{"formula": "SrIrCo", "sg": "Imma, #74", "xc": "SevenNet-0 (machine-learned potential)", "bulk modulus B_0 [GPa]": 80}
{"formula": "La3Ni2S6", "sg": "I4/mmm, #139", "xc": "PET-MAD-S 1.6 (machine-learned potential)", "bulk modulus B_0 [GPa]": 75}
{"formula": "Ba3HfZr2As6", "sg": "C2/m", "case": "on the lattice of Ba3HfZr2P6", "xc": "SevenNet-0 (machine-learned potential)", "bulk modulus B_0 [GPa]": 66}
{"formula": "NaBe2Zn2P3", "sg": "R-3m", "case": "R-3m order with 100% unlike pairs", "xc": "PBEsol", "bulk modulus B_0 [GPa]": 62}
{"formula": "InOBr", "sg": "Pmmn, #59", "case": "with the lattice vectors of TlOBr", "xc": "PBEsol+D3(BJ)", "bulk modulus B_0 [GPa]": 28}
{"formula": "InAlCl6", "sg": "C2, #5", "xc": "HSE06+D3", "bulk modulus B_0 [GPa]": 16}
{"formula": "hR3-CaSi2", "xc": "LDA", "bulk modulus B_0 [GPa]": 68}
{"formula": "Cu3AlS4", "sg": "I-42m, #121", "xc": "MACE-MPA-0 (machine-learned potential)", "bulk modulus B_0 [GPa]": 76}
{"formula": "Ba2CoWO6", "sg": "Fm-3m, #225", "xc": "r2SCAN", "bulk modulus B_0 [GPa]": 145}
{"formula": "BaNbB4", "sg": "P6/mmm", "xc": "PET-OMat-S (machine-learned potential)", "bulk modulus B_0 [GPa]": 156}
{"formula": "Fe3CuPtNi7", "sg": "Pmmm, #47", "xc": "SevenNet-0 (machine-learned potential)", "bulk modulus B_0 [GPa]": 166}
{"formula": "ScSeCl", "sg": "Pmmn, #59", "case": "with the lattice vectors of ScSCl", "xc": "optPBE-vdW", "bulk modulus B_0 [GPa]": 43}
{"formula": "Nb5Pb", "sg": "Cmmm, #65", "xc": "r2SCAN", "bulk modulus B_0 [GPa]": 164}
{"formula": "Ni2CuGa", "sg": "P4/mmm", "xc": "PBEsol", "bulk modulus B_0 [GPa]": 190}
{"formula": "Y2Zr2S7", "sg": "Fd-3m", "xc": "r2SCAN", "bulk modulus B_0 [GPa]": 83}
{"formula": "NbRuCoGa", "sg": "F-43m, #216", "xc": "PBEsol", "bulk modulus B_0 [GPa]": 231}